clean (110) surface of RuAl, surface Ru atom (bonded to 6 Al and 4 Ru, and to 2 C of the adsorbate; 0.2 Å above the adsorbate-free surface's top heavy atom) beside intact adsorbed tricarbonyl(2,3-dimethylbutadiene)ruthenium, adsorbed at an areal density of 1.00/nm² by r2SCAN ΔSCF on r2SCAN+rVV10 geometries (remark: its lab check passed, but had no case like this; at best metastable, as a reacted form is lower) => Ru 3d5/2 core-level shift with respect to the substrate line 0.58 eV, initial-state contribution to the Ru 3d5/2 core-level shift relative to the substrate peak 0.49 eV, final-state contribution to the Ru 3d5/2 core-level shift relative to the substrate peak 0.09 eV